crystal; case; theory; remark; mean ICOHP for H-Si pairs where the added H binds to 1 Si [eV]; ICOBI-derived mean bond order of H–Si bonds formed by added H having 1 Si in the first coordination shell
initially bare Si(111), with adatoms and rest atoms (2×2), after adsorbing 7.8 HCl per nm²; 1.53 nm² cell; r²SCAN+rVV10; "a rebuilt layer, which a real surface needn't reach; from a provisional projection"; -6.08; 0.92